## Ca6SO2Cl6 (P-31m, no. 162)
DFT (LDA) results
remark: doubtful: it includes the strain energy of another functional's geometry
excess enthalpy over a mechanical mixture of P-3m1 Ca2SCl2 and P-3m1 Ca2OCl2: 35.95 meV/atom